Formula; Space group; Case; Method; Maximum spin magnetic moment on a single atom [μ_B]
La3FeO6; Cmc21; -; WC; 3.698
BaCoO2; Cmme, orthorhombic; +1.5% (010) biaxial strain; r2SCAN; 2.502